Calculated properties

formula	space group	case	method	A_iso(¹³C) [MHz]	¹³C anisotropic hyperfine parameter b (A∥ = a + 2b) [MHz]	spin density integrated over the atom's Voronoi cell [electrons]
C	Fd-3m	O on C's site, charge +1, spin 1/2, about C3v symmetry, nucleus: C with 4 C at 1.53 to 1.54 Å, 3.71 Å from the atom with the most spin, mean of 3 alike	PBEsol on HSE06 geometries	11.5	1.39	0.011